First-principles data

## cubic Ta [Im-3m, #229], Fe impurity
PBEsol on r2SCAN geometries results
remark: the same calculation in r2SCAN missed its lab check on differences between solutes
activation energy for vacancy-mediated diffusion at equilibrium, referenced to the most stable site: 4.55 eV

## Hf [P63/mmc], dissolved Ge
optB86b-vdW on r2SCAN geometries results
remark: the same calculation in r2SCAN missed its lab check on differences between solutes
activation energy for vacancy-mediated diffusion at equilibrium, referenced to the most stable site: 2.99 eV

## cubic Al [Fm-3m, #225], Bi impurity
PBEsol on r2SCAN geometries results
remark: the same calculation in r2SCAN missed its lab check on differences between solutes
activation energy for vacancy-mediated diffusion at equilibrium, referenced to the most stable site: 0.91 eV

## hexagonal Re [P6_3/mmc, #194], Ca impurity
PBEsol on r2SCAN geometries results
remark: the same calculation in r2SCAN missed its lab check on differences between solutes; may not be converged with the cell's size; this route is in doubt
activation energy for vacancy-mediated diffusion at equilibrium, referenced to the most stable site: 4.34 eV

## cubic Nb [Im-3m, #229], K impurity
PBEsol on r2SCAN geometries results
remark: the same calculation in r2SCAN missed its lab check on differences between solutes
activation energy for vacancy-mediated diffusion at equilibrium, referenced to the most stable site: 2.76 eV

## cubic W [Im-3m, #229], La impurity
PBEsol on r2SCAN geometries results
remark: the same calculation in r2SCAN missed its lab check on differences between solutes; may not be converged with the cell's size; this route is in doubt
activation energy for vacancy-mediated diffusion at equilibrium, referenced to the most stable site: 4.72 eV